Formula, Space group, Case, Theory, Density of states within about 0.4 eV of the Fermi energy [states/eV per atom]
In5S8, I-4m2, "In-site Al (4-fold site), site fraction 1/10", LDA, 0.627